- Nb3Ta2Mo2 in R-3m, no. 166: BEEF-vdW formation enthalpy -0.10 eV per atom
- Li2TiCrSe4 in P2/m, no. 10: DFT-PBEsol (remark: doubtful: it includes the strain energy of another functional's geometry) formation enthalpy -1.05 eV per atom
- CaRhO in P42/mmc, no. 131: LAK (remark: doubtful: it includes the strain energy of another functional's geometry) formation enthalpy -1.44 eV per atom
- AgInS2 in R-3m, no. 166: DFT-PBEsol formation enthalpy -0.40 eV per atom
- NbRuCoAl in F-43m, no. 216: DFT (r2SCAN) formation enthalpy -0.54 eV per atom
- FeCoNi2 in Pmm2, no. 25: DFT-PBEsol formation enthalpy -0.06 eV per atom
- Sn2Sb2O4ICl in Amm2, no. 38: DFT-PBEsol (remark: doubtful: it relaxed to a cell whose proportions differ from the given one's by over 8%) formation enthalpy -1.21 eV per atom
- Pt3PdCoNiSi6 in Pm, no. 6: MACE-MPA-0 (machine-learned potential) formation enthalpy -0.52 eV per atom